DFT results

When Ca₂SiO₄ in Pc is calculated with r2SCAN, the optical dielectric constant calculated with r2SCAN is 2.92.

We ran HSEsol on Li₂HgS₂ in P4̄m2 and found that its mean atomic volume is 19.1 Å³ per atom.